Formula & Space group & System & Method & Remark & Result \\
\hline
α-Al$_{2}$O$_{3}$ & No. 167 & hafnium–hafnium defect pair ($\mathrm{Hf_{Al}}$–$\mathrm{Hf_{Al}}$) & r²SCAN & - & binding energy of the complex for $\mathrm{Hf_{Al}}^{+1}$ + $\mathrm{Hf_{Al}}^{+1}$ → ($\mathrm{Hf_{Al}}$–$\mathrm{Hf_{Al}}$)$^{+2}$ (energy cost of separating the pair) -0.36 eV; binding energy of the complex for $\mathrm{Hf_{Al}}^{0}$ + $\mathrm{Hf_{Al}}^{+1}$ → ($\mathrm{Hf_{Al}}$–$\mathrm{Hf_{Al}}$)$^{+1}$ (energy cost of separating the pair) 1.09 eV; binding energy of the complex for $\mathrm{Hf_{Al}}^{0}$ + $\mathrm{Hf_{Al}}^{0}$ → ($\mathrm{Hf_{Al}}$–$\mathrm{Hf_{Al}}$)$^{0}$ (energy cost of separating the pair) 1.72 eV; binding energy of the complex for $\mathrm{Hf_{Al}}^{-1}$ + $\mathrm{Hf_{Al}}^{0}$ → ($\mathrm{Hf_{Al}}$–$\mathrm{Hf_{Al}}$)$^{-1}$ (energy cost of separating the pair) 2.26 eV; binding energy of the complex for $\mathrm{Hf_{Al}}^{-1}$ + $\mathrm{Hf_{Al}}^{-1}$ → ($\mathrm{Hf_{Al}}$–$\mathrm{Hf_{Al}}$)$^{-2}$ (energy cost of separating the pair) 1.92 eV \\
4H-SiC & P63mc & vacancy of Si next to interstitial O & HSE06 & v_Si–O_i(-2) can rearrange into a lower defect; v_Si–O_i can rearrange into a lower defect; v_Si can rearrange into a lower defect & binding energy of the complex for $\mathrm{V_{Si}}^{-2}$ + $\mathrm{O_{i}}^{0}$ → ($\mathrm{V_{Si}}$–$\mathrm{O_{i}}$)$^{-2}$ (energy cost of separating the pair) 2.41 eV \\
monoclinic ZrO$_{2}$ & No. 14 & aluminum–vacancy defect pair ($\mathrm{Al_{Zr}}$–$\mathrm{V_{O}}$) & HSE06 & - & binding energy of the complex for Fermi level in the middle of the gap (energy cost of separating the pair) 1.20 eV; binding energy of the complex for Fermi level at the conduction band minimum (energy cost of separating the pair) -0.13 eV; binding energy of the complex for neutral pair from neutral constituents (energy cost of separating the pair) 3.75 eV \\
monoclinic HfO$_{2}$ & - & magnesium–tin defect pair ($\mathrm{Mg_{Hf}}$–$\mathrm{Sn_{Hf}}$) & HSE06 & the host may rearrange around Mg_Hf–Sn_Hf(+2); the host may rearrange around Mg_Hf(+2) & binding energy of the complex for Fermi level at the host's own trapped hole's level (energy cost of separating the pair) 0.26 eV \\